{"formula": "zero-bias junction of FE Hf₀.₅Zr₀.₅O₂(001) (Pca2_1) with Ti-terminated TiN(111) on both sides", "case": "8 cation planes thick, ordered alloy, rock-salt TiN strained to fit the film, abrupt single-domain model, polarization counted from cubic fluorite, with 1 O added for each outermost cation at its top interface, polarized away from the top interface", "xc": "RPBE on r2SCAN+rVV10 geometries", "remark": "not checked against measurements; the film became distorted at an interface; the reference film became distorted at an interface; includes any change in the interface's reconstruction", "excess-oxygen formation energy at the initially stoichiometric interface (uncorrected, chemical potential set by O₂ at 0 K) [eV per O added]": -4.29}